Within r²SCAN, orthorhombic Pca2₁ Hf$_{0.5}$Zr$_{0.5}$O$_{2}$ ((101) thin film under +3% biaxial strain, one quasirandom Hf$_{16}$Zr$_{16}$O$_{64}$ supercell) (remark: not checked against measurements) is found to have a mean static dielectric constant at fixed strain of 31.1, a through-thickness static dielectric constant at fixed strain of 29.0, an orientationally averaged ε$_{∞}$ of 4.85, a clamped static relative permittivity along a (long axis) of 20.9, a static dielectric constant along b at fixed strain of 33.3 and an ε$_{cc}$(0) at fixed strain, c being the polar axis of 39.2.